Computed values

Ba3OSn (P6_3/mmc, #194), start: HSE06; G₀W₀@HSE06 with spin-orbit coupling; energy margin of the class assignment at the G0W0 level 0.63 eV; E_inv (G0W0, negative for inverted bands) 0.63 eV; lasting inversion energy from one-shot GW 0.63 eV
W3Al8 (C2/m), start: HSE06; G₀W₀@HSE06 with spin-orbit coupling; energy margin of the class assignment at the G0W0 level 0.40 eV; E_inv (G0W0, negative for inverted bands) -0.42 eV; lasting inversion energy from one-shot GW -0.40 eV
BaLi2Sn (Pmmn, #59), start: HSE06; G₀W₀@HSE06 with spin-orbit coupling; energy margin of the class assignment at the G0W0 level 0.74 eV; E_inv (G0W0, negative for inverted bands) 0.74 eV; lasting inversion energy from one-shot GW 0.74 eV
GeInTe (R-3m, #166), start: HSE06; G₀W₀@HSE06 with spin-orbit coupling; energy margin of the class assignment at the G0W0 level 0.31 eV; E_inv (G0W0, negative for inverted bands) -0.31 eV; lasting inversion energy from one-shot GW -0.31 eV
Bi2CdGa2Se (P6_3mc, #186), start: HSE06; G₀W₀@HSE06 with spin-orbit coupling; energy margin of the class assignment at the G0W0 level 0.05 eV
HfMoC2 (R3m), start: HSE06; G₀W₀@HSE06 with spin-orbit coupling; energy margin of the class assignment at the G0W0 level 0.32 eV
AgHg3Li5Sb4 (P-43m, #215), start: HSE06; G₀W₀@HSE06 with spin-orbit coupling; energy margin of the class assignment at the G0W0 level 0.75 eV; E_inv (G0W0, negative for inverted bands) -0.75 eV; lasting inversion energy from one-shot GW -0.75 eV
Na2Hg2Te3 (R-3m), start: r²SCAN; G0W0's levels and their symmetry (from r²SCAN, with HSE06's spin-orbit coupling); energy margin of the class assignment at the G0W0 level 0.13 eV; E_inv (G0W0, negative for inverted bands) -0.18 eV
BiHgNa (Pnma, #62), start: HSE06; G₀W₀@HSE06 with spin-orbit coupling; energy margin of the class assignment at the G0W0 level 0.57 eV
MgSb2Sn (R3m, #160), start: HSE06; G₀W₀@HSE06 with spin-orbit coupling; energy margin of the class assignment at the G0W0 level 0.19 eV
GaIrSr (P4/nmm, #129), start: HSE06; G₀W₀@HSE06 with spin-orbit coupling; energy margin of the class assignment at the G0W0 level 0.36 eV; E_inv (G0W0, negative for inverted bands) 0.36 eV; lasting inversion energy from one-shot GW 0.36 eV
BaIn2BiSb (R-3m), start: r²SCAN; G0W0's levels and their symmetry (from r²SCAN, with HSE06's spin-orbit coupling); energy margin of the class assignment at the G0W0 level 0.82 eV; E_inv (G0W0, negative for inverted bands) -0.97 eV
As2SnTeZn2 (P3m1, #156), start: HSE06; G₀W₀@HSE06 with spin-orbit coupling; energy margin of the class assignment at the G0W0 level 0.05 eV; E_inv (G0W0, negative for inverted bands) -0.05 eV; lasting inversion energy from one-shot GW -0.05 eV
AgBiSr (Pnma, #62), start: HSE06; G₀W₀@HSE06 with spin-orbit coupling; energy margin of the class assignment at the G0W0 level 0.56 eV; E_inv (G0W0, negative for inverted bands) -0.56 eV; lasting inversion energy from one-shot GW -0.56 eV
InSbSn2 (Pmmn, #59), start: HSE06; G₀W₀@HSE06 with spin-orbit coupling; energy margin of the class assignment at the G0W0 level 0.21 eV; E_inv (G0W0, negative for inverted bands) -0.21 eV; lasting inversion energy from one-shot GW -0.21 eV
AsNiTa (Pnma, #62); G₀W₀@HSE06 with spin-orbit coupling; energy margin of the class assignment at the G0W0 level 0.20 eV